Computed values

Formula  System  Functional  Intrinsic atomic orbital charge on Ge [e]  Intrinsic atomic orbital charge on the Cl ligand [e]  Mean intrinsic atomic orbital charge per hydroxide ligand [e]  Intrinsic atomic orbital charge on the most positive H [e]
[GeCl(OH)2]⁻ in aqueous solution  three-coordinate pyramidal, singlet  ωB97M-V/SMD//B3LYP-D4 with no outer waters  0.71  -0.61  -0.55  0.384